| compound | space group | system | method | V_F hopping barrier E<sub>mig</sub> for the easiest percolating pathway at the HSE06 level [eV] |
|---|---|---|---|---|
| monoclinic K<sub>2</sub>FeF<sub>5</sub> | C2/m, No. 12 | ion: F, by: vacancy, directions: 1 | a search for hops corrected in HSE06 (with a learned potential, which alone relaxed some or all structures) | 0.11 |